Computed values

We ran r²SCAN+rVV10 on the reaction Ge2H6(g) → GeH3* + GeH3* (dissociative adsorption) at the two atoms of one dimer (bare Si and bare Si) on otherwise hydrogen-terminated silicon (001)-(2×1) with one gallium atom in the nearest equivalent top site not bonded to the reaction site (no H on Ga, 2.36 nm² cell) and found that its length of the shorter of the two newly formed Ge–Si bonds in the product is 2.37 Å and its r(Ge-Si) of the longer of the two newly formed bonds in the final state is 2.37 Å.